First-principles data

VCr7 (I4/mmm, no. 139) was studied in PBEsol, where its electronic DOS in a window of about ±0.2 eV centered on the Fermi energy equals 0.599 states/eV per atom, its modulus of rigidity (Hill average) equals 126.0 GPa, its Hill-averaged Young's modulus equals 327.5 GPa, its elastic modulus C11 equals 429.7 GPa, its elastic modulus C12 equals 241.0 GPa and its elastic modulus C13 equals 147.6 GPa.
A film with its surfaces parallel to the (010) planes of VRh5 (thickness ≈ 11 Å) was studied in optB88-vdW, where its electronic DOS in a window of about ±0.2 eV centered on the Fermi energy equals 1.002 states/eV per atom.
Pd4Au3Sn2 (C2/m) was studied in HSE06, where its electronic DOS in a window of about ±0.2 eV centered on the Fermi energy equals 0.239 states/eV per atom.
The (110) face of Ta4Rh (I4/m, no. 87) (10.1 Å thick) was studied in r²SCAN+D3(BJ)-ATM, where its electronic DOS in a window of about ±0.2 eV centered on the Fermi energy equals 1.163 states/eV per atom.